Computed values

With r2SCAN on PBEsol geometries, we obtain for randomly distributed substitutional Ag on Ti sites in orthorhombic TiSi2 in Fddd (6.2 defects per 100 lattice sites, i.e. 19% of the Ti sublattice) a density of states at the Fermi level of 0.33 states/(eV atom).